First-principles data

We ran RPBE//rev-vdW-DF2 on the reaction TiCp2* + H* → Ti(Cp)* + CpH* on Si/Ti-terminated Ti5Si3(0001) (remark: the program warned about an electronic state; the saddle is only one stage's, and another may be higher; a much lower path may exist; DFT didn't follow the whole path) and found that its activation barrier from the separately adsorbed reactants is 1.88 eV.
When the reaction Ni(Me-amd)* + H* → Ni* + HMe-amd* on Al-terminated Ni2Al3(10-11) (HMe-amd: N,N'-dimethylacetamidine, Me-amd: N,N'-dimethylacetamidinate) is calculated with RPBE//rev-vdW-DF2, the activation barrier from the separately adsorbed reactants is 1.98 eV.
We ran optB88-vdW//rev-vdW-DF2 on the reaction H2* + F* → HF* + H* on Ir(211) precovered with 14.6 F per nm² (1.09 nm² cell) (remark: the same calculation in rev-vdW-DF2 missed its lab check on clean surfaces' barriers; the layer rearranges into a higher form than its reference, and a lower one may exist; the layer has a lower arrangement that the search missed; a lower minimum lies just before the saddle) and found that its activation barrier from the separately adsorbed reactants is 0.11 eV.
When the reaction ZrCp2Cl2* + H* → ZrCp2Cl* + HCl* on Si-terminated ZrSi2(021) (axes c < a < b) is calculated with RPBE//rev-vdW-DF2 (remark: a lower path, on which other bonds change too, may exist; the barrier may be far too high, as the path may not begin at the reactant's lowest pose), the activation barrier from the separately adsorbed reactants is 1.68 eV.
We ran r2SCAN+rVV10//rev-vdW-DF2 on the reaction Ni(Me-amd)2* + H* → Ni(Me-amd)* + HMe-amd* on Al-terminated NiAl(100) (HMe-amd: N,N'-dimethylacetamidine, Me-amd: N,N'-dimethylacetamidinate) (remark: the same calculation in rev-vdW-DF2 missed its lab check; a lower path, on which other bonds change too, may exist; the barrier may be far too high, as the path may not begin at the reactant's lowest pose) and found that its activation barrier from the separately adsorbed reactants is 1.57 eV.
We ran r2SCAN+rVV10//rev-vdW-DF2 on the reaction Ru(acac)2(CO)2* + O* → Ru(acac)2(CO)* + CO2* on Ru(10-15) precovered with 5.9 O per nm² (1.69 nm² cell, acac: acetylacetonate) (remark: the same calculation in rev-vdW-DF2 missed its lab check on clean surfaces' barriers; the layer rearranges into a higher form than its reference, and a lower one may exist; the search may have missed a lower arrangement of the layer; the barrier may be too low, as DFT didn't follow the whole path; DFT didn't follow the whole path) and found that its activation barrier from the separately adsorbed reactants is 1.94 eV.
When the reaction Cu(acac)2* + H* → Cu(acac)* + Hacac* on Al-terminated θ-CuAl2(001) precovered with 16.4 H per nm² (1.83 nm² cell, Hacac: acetylacetone (enol), acac: acetylacetonate) is calculated with optB88-vdW//rev-vdW-DF2 (remark: the same calculation in rev-vdW-DF2 missed its lab check on clean surfaces' barriers; the surface itself rearranges; the layer rearranges into a higher form than its reference, and a lower one may exist; may include a further rebuilding of the surface; only an estimate, as no saddle converged; further bonds break past the saddle), the activation barrier from the separately adsorbed reactants is 2.05 eV.
We ran optB88-vdW//rev-vdW-DF2 on the reaction Mo(C6H6)2* + O* → Mo(cyclo[CCHCHCHCHCH])(C6H6)* + OH* on Mo(111) (remark: the same calculation in rev-vdW-DF2 missed its lab check) and found that its activation barrier from the separately adsorbed reactants is 0.91 eV.
When the CH3C(O)2CHC(CH2)O + O → CH3C(O)2CHC(CH)O + OH reaction with all species adsorbed on Rh(100) is calculated with optB88-vdW//rev-vdW-DF2 (remark: the same calculation in rev-vdW-DF2 missed its lab check), the activation barrier from the separately adsorbed reactants is 1.41 eV.
When the step AlF* + H* ⟶ HF* + Al* on the mixed Al/Ru-terminated RuAl(110) slab is calculated with r2SCAN+rVV10//rev-vdW-DF2 (remark: the same calculation in rev-vdW-DF2 missed its lab check; the slab's lower magnetic state isn't used), the activation barrier from the separately adsorbed reactants is 2.53 eV.
When the elementary step *Al(CH3)3 + *PtF6 → *Al(CH3)3F + *PtF5 on the Pt(111) surface is calculated with rev-vdW-DF2 (remark: this method missed its lab check; a bond is so stretched that an adsorbate may be little more than its pieces; only an estimate, as no saddle converged; the top lies below the separated reactants or products), the activation barrier from the separately adsorbed reactants is -0.12 eV.
We ran rev-vdW-DF2 on the surface reaction NH3* + F* → NH2* + HF* on NiSi(010) (setting b < a < c) with a mixed Ni/Si surface termination (remark: this method missed its lab check) and found that its activation barrier from the separately adsorbed reactants is 1.66 eV.
We ran RPBE//rev-vdW-DF2 on the reaction Ti(CH3)Cl3* + Si* → Ti(CH3)Cl2* + SiCl* on Si-terminated C54-TiSi2(111) precovered with 8.8 Si per nm² (simulation cell of 1.36 nm² in the surface plane) (remark: the barrier may be too low, as DFT didn't follow the whole path; DFT didn't follow the whole path) and found that its activation barrier from the separately adsorbed reactants is 0.26 eV.
When Al(CH3)2Cl2* + TiCl3* -> Ti(CH3)Cl3* + Al(CH3)Cl2* on Al-terminated Al3Ti (110) is calculated with r2SCAN+rVV10//rev-vdW-DF2 (remark: the same calculation in rev-vdW-DF2 missed its lab check; may include the slab's own magnetism; the barrier may be too low, as DFT didn't follow the whole path; only an estimate, as no saddle converged), the activation barrier from the separately adsorbed reactants is 0.74 eV.
We ran optB88-vdW//rev-vdW-DF2 on the reaction MoOCl4* + H* → MoOCl3* + HCl* on Si-terminated tetragonal MoSi2(112) precovered with 7.3 H per nm² (1.24 nm² cell) (remark: the same calculation in rev-vdW-DF2 missed its lab check on clean surfaces' barriers; the layer rearranges into a higher form than its reference, and a lower one may exist; the surface itself rearranges; the barrier may be too low, as DFT didn't follow the whole path; DFT didn't follow the whole path; further bonds break past the saddle) and found that its activation barrier from the separately adsorbed reactants is 1.95 eV.
We ran optB88-vdW//rev-vdW-DF2 on the reaction Cu(hfac)(cod)* + O* → Cu(cyclo[CH2CH2CHCHCH2CHCHCH])(hfac)* + OH* on Cu(111) (cod: 1,5-cyclooctadiene, hfac: hexafluoroacetylacetonate) (remark: the same calculation in rev-vdW-DF2 missed its lab check; a lower minimum lies just before the saddle) and found that its activation barrier from the separately adsorbed reactants is 0.64 eV.
When the reaction Ta(NH2)(Cp)* + H* → Ta(NH2)* + CpH* on N-terminated ε-TaN(10-11) is calculated with RPBE//rev-vdW-DF2 (remark: the surface itself rearranges; a much lower path may exist; the path's real top is probably higher; only an estimate, as no saddle converged), the activation barrier from the separately adsorbed reactants is 2.90 eV.
When the reaction Co(Me-amd)2* + H* → Co(Me-amd)* + HMe-amd* on Co/Si-terminated CoSi2(110) (HMe-amd: N,N'-dimethylacetamidine, Me-amd: N,N'-dimethylacetamidinate) is calculated with optB88-vdW//rev-vdW-DF2 (remark: the same calculation in rev-vdW-DF2 missed its lab check; the saddle is only one stage's, and another may be higher; DFT didn't follow the whole path), the activation barrier from the separately adsorbed reactants is 1.12 eV.
When the reaction of adsorbed Al(CH3CH(CH2)CH3)3 with adsorbed CuCl to Al(CH3CH(CH2)CH3)3Cl* + Cu* on η2 phase CuAl(001), Al/Cu-terminated, axes b < c < a is calculated with RPBE//rev-vdW-DF2 (remark: a pose with a barely broken bond is lower; only an estimate, as no saddle converged), the activation barrier from the separately adsorbed reactants is 2.19 eV.
When the reaction ZrF4* + AlI2* → AlFI2* + ZrF3* on Al-terminated D023-ZrAl3(110) is calculated with r2SCAN+rVV10//rev-vdW-DF2 (remark: the same calculation in rev-vdW-DF2 missed its lab check), the activation barrier from the separately adsorbed reactants is 0.90 eV.
We ran rev-vdW-DF2 on the reaction Ti(N(CH3)2)3(Cp)* + H* → Ti(N(CH3)2)3* + CpH* on Si-terminated TiSi(210) (axes b < c < a) (remark: this method missed its lab check; the path may rise further; a lower path, on which other bonds change too, may exist; an H atom lies under the surface at this top, so a lower path may exist; only an estimate, as no saddle converged) and found that its activation barrier from the separately adsorbed reactants is 0.89 eV.
We ran RPBE//rev-vdW-DF2 on the reaction NH2* + O* → NH* + OH* on Si-terminated Mo5Si3(110) and found that its activation barrier from the separately adsorbed reactants is 1.85 eV.
When the reaction HfCp2Cl2* + SiH3* → HfCp2Cl* + SiH3Cl* on Si-terminated HfSi(210) (axes b < c < a) is calculated with r2SCAN+rVV10//rev-vdW-DF2 (remark: the same calculation in rev-vdW-DF2 missed its lab check; only an estimate, as no saddle converged), the activation barrier from the separately adsorbed reactants is 1.33 eV.